Computed values

[RPBE] (10-10) SnO2 surface (space group #152), film 10.6 angstroms in thickness (remark: doubtful: it includes the strain energy of another functional's geometry): γ_surf = 0.21 J m⁻²
[PW91] (010) NiAl3 surface (space group #11), film 8.6 angstroms in thickness (remark: doubtful: it includes the strain energy of another functional's geometry): γ_surf = 1.06 J m⁻²
[PBE+D4] (010) Ga3AsBi2 surface (space group #44), film 19.4 angstroms in thickness (remark: doubtful: it includes the strain energy of another functional's geometry): γ_surf = 0.55 J m⁻²
[DFT (PBE)] (101) L10 PdPt surface (space group #123), film 13.5 angstroms in thickness (remark: doubtful: it includes the strain energy of another functional's geometry): γ_surf = 1.35 J m⁻²
[DFT (PBEsol)] (100) monoclinic CoGe surface, film 5.7 angstroms in thickness: γ_surf = 2.03 J m⁻²
[PET-MAD-S 1.6 (machine-learned potential)] YAuPb (space group F-43m), (110) surface, 9.5 Å film: γ_surf = 1.08 J m⁻²
[DFT (PBE)] (101) ZnIn2 surface (space group #140), film 8.6 angstroms in thickness: γ_surf = 0.44 J m⁻²
[PET-OMat-S+D3(BJ) (machine-learned potential)] (0001) A-type Lu2O3 surface (space group #164), film 17.3 angstroms in thickness: γ_surf = 1.09 J m⁻²
[DFT (PBE)] (11-20) ordered AlP0.5As0.5 surface (space group #160), film 6.0 angstroms in thickness: γ_surf = 0.84 J m⁻²
[DFT (r2SCAN)] (10-10) ScCuSi surface (space group #189), film 16.4 angstroms in thickness (remark: doubtful: it includes the strain energy of another functional's geometry): γ_surf = 1.93 J m⁻²
[DFT (PBE)] (100) Hf3NbN4 surface (space group #12), film 5.2 angstroms in thickness: γ_surf = 2.77 J m⁻²
[MACE-MPA-0 (machine-learned potential)] (010) LiBi2 surface (space group #63), film 22.9 angstroms in thickness: γ_surf = 0.45 J m⁻²
[MACE-MPA-0 (machine-learned potential)] (11-20) InGaAsSb surface (space group #160), film 6.6 angstroms in thickness: γ_surf = 0.44 J m⁻²
[DFT (PBEsol)] (110) B1 MgSe surface, film 11.7 angstroms in thickness: γ_surf = 0.80 J m⁻²
[DFT (PBEsol)] (110) In3AsP2 surface (space group #99), film 11.3 angstroms in thickness (remark: doubtful: it includes the strain energy of another functional's geometry): γ_surf = 0.46 J m⁻²
[PET-MAD-S 1.6 (machine-learned potential)] MoRu (space group P-6m2), (11-20) surface, 9.6 Å film: γ_surf = 2.83 J m⁻²
[DFT (r2SCAN)] (10-11) NiFe surface (space group #166), film 8.5 angstroms in thickness (remark: doubtful: it includes the strain energy of another functional's geometry): γ_surf = 2.30 J m⁻²
[optB88-vdW] InScO3 (space group C2/m), (001) surface, 13.1 Å film (remark: doubtful: it includes the strain energy of another functional's geometry): γ_surf = 0.98 J m⁻²
[DFT (PBE)] (11-20) ordered Cd0.5Zn0.5Se surface (space group #156), film 10.5 angstroms in thickness: γ_surf = 0.21 J m⁻²
[DFT (PBE)] (11-20) 2H-ScCuO2 surface (space group #194), film 6.5 angstroms in thickness: γ_surf = 0.91 J m⁻²
[DFT (PBEsol)] (001) rutile GeO2 surface (space group #136), film 5.8 angstroms in thickness: γ_surf = 1.48 J m⁻²
[SevenNet-l3i5 (machine-learned potential)] (11-20) ordered In0.5Ga0.5Sb surface (space group #156), film 8.9 angstroms in thickness: γ_surf = 0.30 J m⁻²
[RPBE] (11-20) MoP surface (space group #187), film 6.4 angstroms in thickness (remark: doubtful: it includes the strain energy of another functional's geometry): γ_surf = 2.15 J m⁻²
[DFT (r2SCAN)] InAlO3 (space group P63/mmc), (10-10) surface, 8.5 Å film: γ_surf = 1.14 J m⁻²
[DFT (PBEsol)] (100) HfNb3Ti2C6 surface (space group #12), film 13.3 angstroms in thickness: γ_surf = 1.88 J m⁻²
[DFT (PBE)] (0001) beta-MoSi2 surface, film 8.8 angstroms in thickness: γ_surf = 2.03 J m⁻²
[BLYP] (010) CsGeBr2Cl surface (space group #8), film 12.0 angstroms in thickness (remark: doubtful: it includes the strain energy of another functional's geometry): γ_surf = 0.01 J m⁻²
[DFT (PBEsol)] Na2ClF (space group P4/mmm), (110) surface, 5.3 Å film: γ_surf = 0.14 J m⁻²
[revPBE] CuAlTe2 (space group I-42d), (110) surface, 8.6 Å film (remark: doubtful: it includes the strain energy of another functional's geometry): γ_surf = 0.29 J m⁻²
[DFT (PBE)] (001) α-Bi2Pd surface, film 11.2 angstroms in thickness: γ_surf = 0.39 J m⁻²
[optB86b-vdW] (110) PtAgCuZn surface (space group #25), film 6.7 angstroms in thickness (remark: doubtful: it includes the strain energy of another functional's geometry): γ_surf = 1.32 J m⁻²
[DFT (PBEsol)] TiNbGe2Si2 (space group C2), (100) surface, 4.3 Å film (remark: doubtful: it includes the strain energy of another functional's geometry): γ_surf = 1.59 J m⁻²